We ran HISS on an As dangling bond backed by one each of Al, Ga and In, with an S atom added, near the interface of Al₂O₃ on As-terminated In₀.₅Ga₀.₅As(001) (0.8 Å from interface 2 on the In₀.₅Ga₀.₅As side, bottom As-terminated In₀.₅Ga₀.₅As(001) surface in contact with Al₂O₃) (remark: one site in one model; one charge is only metastable; a lower structure may be missing; the passivant also bonds to other atoms; the same calculation in HSE06 missed its lab check) and found that its E_t − E_v (+1/0), In₀.₅Ga₀.₅As is -0.16 eV.